First-principles data

Cs2Hg3Se4 in Ibam by r2SCAN+rVV10 => mean on site force constant (Cs) 25 N/m, mean on site force constant (Hg) 93 N/m, mean on site force constant (Se) 90 N/m
C8H10N4O2 in P2_1/c by r2SCAN+rVV10 => mean on site force constant (C) 807 N/m, mean on site force constant (H) 251 N/m, mean on site force constant (O) 447 N/m, mean on site force constant (N) 704 N/m
NbYN2 in P6_3/mmc by r²SCAN => mean on site force constant (Y) 266 N/m, mean on site force constant (Nb) 342 N/m, mean on site force constant (N) 228 N/m
SnHgAg2Se2S2 in C2 by r2SCAN+rVV10 => mean on site force constant (Ag) 51 N/m, mean on site force constant (Hg) 63 N/m, mean on site force constant (Sn) 195 N/m, mean on site force constant (Se) 113 N/m, mean on site force constant (S) 123 N/m
ordered Hf0.5Zr0.5O2 in Cmmm by r²SCAN => mean on site force constant (Hf) 335 N/m, mean on site force constant (Zr) 328 N/m, mean on site force constant (O) 204 N/m
Ca2MgF6 in P42/mnm by r²SCAN => mean on site force constant (Ca) 168 N/m, mean on site force constant (Mg) 179 N/m, mean on site force constant (F) 98 N/m
Sr2PN3 in Cmce by r²SCAN => mean on site force constant (Sr) 126 N/m, mean on site force constant (P) 630 N/m, mean on site force constant (N) 278 N/m
Sn3SbF9 in Pbcm by r²SCAN => mean on site force constant (Sn) 164 N/m, mean on site force constant (Sb) 311 N/m, mean on site force constant (F) 86 N/m
Cr2YSr3O8 in P1 by r2SCAN+U => mean on site force constant (Sr) 136 N/m, mean on site force constant (Y) 178 N/m, mean on site force constant (Cr) 387 N/m, mean on site force constant (O) 172 N/m
RuMgSbO6 in P4_2nm by r²SCAN => mean on site force constant (Mg) 175 N/m, mean on site force constant (Ru) 568 N/m, mean on site force constant (Sb) 512 N/m, mean on site force constant (O) 237 N/m
AgLaCaTe3 in P2_1/m by r2SCAN+rVV10 => mean on site force constant (Ag) 53 N/m, mean on site force constant (Ca) 68 N/m, mean on site force constant (La) 88 N/m, mean on site force constant (Te) 79 N/m
AlTaO4 in P21/c by r²SCAN => mean on site force constant (Al) 254 N/m, mean on site force constant (Ta) 500 N/m, mean on site force constant (O) 257 N/m
ordered Sc0.25Al0.75N in Cm by r²SCAN => mean on site force constant (Sc) 360 N/m, mean on site force constant (Al) 306 N/m, mean on site force constant (N) 301 N/m
CdAgRb2Br5 in Cmc2_1 by r2SCAN+rVV10 => mean on site force constant (Rb) 33 N/m, mean on site force constant (Ag) 50 N/m, mean on site force constant (Cd) 63 N/m, mean on site force constant (Br) 50 N/m
TiCrIn2F8 in P-1 by r2SCAN+U+rVV10 => mean on site force constant (In) 42 N/m, mean on site force constant (Cr) 432 N/m, mean on site force constant (Ti) 339 N/m, mean on site force constant (F) 113 N/m
Bi4Au3Y3 in I-43d by r2SCAN+rVV10 => mean on site force constant (Y) 71 N/m, mean on site force constant (Au) 106 N/m, mean on site force constant (Bi) 113 N/m